a-SiO2 with one OH per six Si and one extra Mg atom, charge 0, mean over cells' lowest sites by PBEsol on r2SCAN geometries (remark: not checked against measurements; the glass is a bond-switching model) => solution energy (against bulk Mg) -0.46 eV, solution energy (against a free Mg atom) -2.18 eV
interstitially incorporated Ru in amorphous W50Si20N30, relaxed from the largest voids, mean over sites by PBEsol on r2SCAN geometries (remark: not checked against measurements; a learned potential made the glass) => solution energy (against bulk Ru) 0.13 eV
interstitially incorporated Ga in amorphous Ta36Si14N50, relaxed from the largest voids, mean over sites by PBEsol on r2SCAN geometries (remark: not checked against measurements; a learned potential made the glass; the glass settled further at some sites) => solution energy (against bulk Ga) 0.53 eV
titanium disilicide (Fddd, #70), iron on the titanium site, rich limits set by the pure elements or spontaneous vacancies, ignoring other compounds by PBEsol on r2SCAN geometries (remark: not checked against measurements) => solution energy (Ti-rich, Fe from bulk Fe) 1.37 eV, solution energy (Si-rich, Fe from bulk Fe) -0.64 eV
hafnium (P6_3/mmc, #194), cobalt in an interstitial position by optB86b-vdW on r2SCAN geometries (remark: not checked against measurements) => solution energy (against bulk Co) 1.14 eV
interstitially incorporated Mo in amorphous Ti35Al15N50, relaxed from the largest voids, mean over sites by RPBE on r2SCAN geometries (remark: not checked against measurements; a learned potential made the glass) => solution energy (against bulk Mo) 1.45 eV
interstitially incorporated Mo in amorphous Ir45Ta55, relaxed from the largest voids, mean over sites by r2SCAN (remark: not checked against measurements; a learned potential made the glass) => solution energy (against bulk Mo) 0.66 eV, solution energy at the easiest hop's saddle (against bulk Mo) 2.22 eV
hydrogen-containing amorphous carbon (36 at.% H, cell formula C96H54), one Kr atom, at one cell's lowest site, centred 2.38 Å from the nearest atom of the undisturbed glass, closest contact Kr to H 2.60 Å by PBE0-D3(BJ) on r2SCAN+rVV10 geometries (remark: not checked against measurements; the glass is a bond-switching model) => solution energy (from the free gas, negative if bound) 0.14 eV